Computed values

rev-vdW-DF2 gives the band of the Si-O stretch of O bonded to Hf and Si (mixed with the Hf-O stretch of O bonded to Hf and Si; one mode per cell) at the reacting site before the step Hf-O-H* + ZnEt2 → Hf-O-ZnEt* + C2H6 (earlier: HfCl4 binds at O-H and loses Cl as HCl, then H2O replaces the grafted group's Cl with OH, releasing HCl (three times)) on hydroxylated (101) face of α-cristobalite SiO₂ with 4.9 OH nm⁻² present as single silanols (1.6 nm² cell) (remark: not checked against measurements) a surface-normal component of the infrared intensity per cell of 380 km/mol.